Simulation summary

[HSE03] ordered Mg0.5Cd0.5S0.75Se0.25 (#65), +2% biaxial (010) strain at constant perpendicular cell length: computed band gap = 0.74 eV
[r²SCAN] Si7C (#215): lattice constant a = 5.169 Å, density = 2.508 g/cm³, mean distance to the nearest neighbour = 2.130 Å
[GGA-PBEsol] Ruddlesden-Popper ZrSr2O4 (#139): volume = 15.3 Å³/atom
[LDA] Ru2GdGe2 (#139), fixed GdRu2Si2 cell: computed band gap = 0.00 eV
[GLLB-SC] InAlSb2 (P3m1), -1% uniaxial strain along [11-20]: mean electron mass = 0.06 m_e
[LDA] MoTa2VSi8 (#123): density = 7.543 g/cm³, mean distance to the nearest neighbour = 2.573 Å, lattice constant a = 3.188 Å, lattice constant c = 15.89 Å, mean distance from the Ta site to its 10 nearest neighbours = 2.658 Å
[r²SCAN] cubic TiSrO3 (#221), biaxially strained by +3% in the (001) plane: computed band gap = 2.24 eV; vs experiment: unstrained TiSrO3 (Pm-3m): band gap = 3.2 eV (298 K)
[GGA-PBEsol] ordered GeSe0.5Te0.5 (#166): computed band gap = 0.24 eV
[r²SCAN] Ti3SrBa2O9 (#25), uniaxially strained by +1% along [100]: volume = 12.7 Å³/atom
[GLLB-SC] ordered Ba0.5Sr0.5TiO3 (#123), under uniaxial strain of +1% in the [001] direction, other dimensions fixed: computed band gap = 3.69 eV; vs experiment: Ba0.5Sr0.5TiO3 (alloy, Pm-3m): optical gap = 3.2 eV (film, spin-coated at 8000 rpm on Si, annealed at 850 C, Tauc plot from reflectance)
[PBE0] SnHf3O8 (#215): computed band gap = 6.21 eV
[GGA-PBE] ordered Sc0.25In0.25Al0.5N (#6): lattice constant a = 5.199 Å, lattice constant b = 3.314 Å, lattice constant c = 5.914 Å, density = 4.396 g/cm³, mean distance to the nearest neighbour = 1.957 Å, β of the conventional cell = 90.16 °